{"compound": "Ag4Sb", "space_group": "I4/m", "method": "r²SCAN", "Ag 4d PDOS per atom integrated over occupied states": 9.9, "centroid of the occupied Ag 4d PDOS (E_F = 0) [eV]": -4.98, "Sb 5s PDOS per atom integrated over occupied states": 1.8, "centroid of the occupied Sb 5s PDOS (E_F = 0) [eV]": -9.53, "Sb 5p PDOS per atom integrated over occupied states": 3.9, "centroid of the occupied Sb 5p PDOS (E_F = 0) [eV]": -3.61}
{"compound": "C₁₅H₁₅F₂N₃O₄S", "space_group": "P-1, triclinic", "method": "r2SCAN with spin–orbit coupling", "r2SCAN-calculated gap including spin-orbit effects [eV]": 2.17}
{"compound": "Zr6CoAl2", "space_group": "P-62m", "method": "r²SCAN", "volume magnetization μ_0M [T]": 0.078, "spin polarization P at the Fermi energy [%]": -12}
{"compound": "barium iron oxide (Ba₃FeO₄)", "space_group": "R-3c, rhombohedral", "method": "r2SCAN+U", "E above hull [meV per atom]": 0.0, "density [g cm⁻³]": 5.86}
{"compound": "Ag1 As1 O3", "space_group": "C2/c, monoclinic", "method": "r²SCAN", "conduction-band density-of-states effective mass [mₑ]": 0.39, "N_C (300 K) [per cm³]": 6.1e+18, "gap to the next-higher conduction band [eV]": 2.25, "valence-band hole effective mass [mₑ]": 3.5, "hole DOS mass m_dh [mₑ]": 7.4, "valence-band effective DOS at room temperature [per cm³]": 5.1e+20}
{"compound": "sodium silver plutonium bromide (NaAgPuBr₆)", "space_group": "P-31c, trigonal", "method": "r2SCAN+U", "calculated energy band gap [eV]": 0.71}
{"compound": "Ge7 Si25", "space_group": "P1, triclinic", "method": "HSE", "calculated energy band gap [eV]": 1.08}
{"compound": "C₂₄H₂₂K₂O₁₂P₄", "space_group": "P-1, triclinic", "method": "r2SCAN+rVV10", "C24 [GPa]": -0.3, "C25 [GPa]": -7.6, "C26 [GPa]": -3.8, "C34 [GPa]": -4.7, "C35 [GPa]": -16.1, "C36 [GPa]": 3.4}
{"compound": "RbAgMoCl6", "space_group": "P312", "method": "HSE", "highest Mo on-site moment magnitude within atom-centered spheres [μB]": 1.41}
{"compound": "Y₃Mg₂Zn intermetallic", "space_group": "P4/mmm, tetragonal", "method": "r²SCAN", "hyperbolic spectral bandwidth Δ(ħω) [eV]": 0.00, "avg. Im ε_inter for λ from 800 to 2500 nm": 29}
{"compound": "Ba2Au3Ga4Si", "space_group": "P-4m2", "method": "r²SCAN", "plasma energy ħω_p [eV]": 4.04, "Fermi velocity v_F (rms) [×10⁵ m/s]": 5.23, "electrical resistivity times electron MFP [×10⁻¹⁶ Ω m²]": 16.8, "ħω_p,min [eV]": 2.39, "max. plasma freq. [eV]": 4.65, "resistivity × MFP along the best axis [×10⁻¹⁶ Ω m²]": 13.0}
{"compound": "barium cerium uranium selenide (Ba₂CeUSe₆)", "space_group": "P2₁/c, monoclinic", "method": "r2SCAN+rVV10", "magnetic moment [μB per atom]": 0.01}